DFT results

Formula & Symmetry & Case & Functional & Result \\
\hline
Sc₅AlN₆ & Cm & keeping the Ga₅AlN₆ lattice & DFT (PBEsol) & mean distance to the nearest neighbour 1.992 Å; mean distance from the Sc site to its 4 nearest neighbours 2.097 Å \\
RuGa & Pm-3m & on the lattice of RuSi & DFT (PBEsol) & mean distance to the nearest neighbour 2.521 Å; mean distance from the Ga site to its 8 nearest neighbours 2.521 Å \\
manganese phosphorus triselenide & - & two-dimensional crystal, keeping the MnPS₃ lattice & DFT (PBE) & mean distance to the nearest neighbour 2.297 Å; height between the outermost atoms 3.477 Å; mean distance from the Se site to its first shell of neighbours 2.212 Å \\
BiSb₃Se₂Te₄ & R3m & under biaxial strain of +3% in the (0001) plane, other dimensions fixed & PBE+D3(BJ) & mean distance to the nearest neighbour 3.023 Å; shortest distance from Bi to its first shell of neighbours 3.067 Å; longest distance from Bi to its first shell of neighbours 3.125 Å \\